Simulation summary

r2SCAN meta-GGA run on La3Rh4As4 in Immm finished: ρλ along the worst axis = 47.4 ×10⁻¹⁶ Ω m²
r2SCAN meta-GGA run on Ca122 in I4/mmm, tetragonal finished: ρλ along the worst axis = 107 ×10⁻¹⁶ Ω m²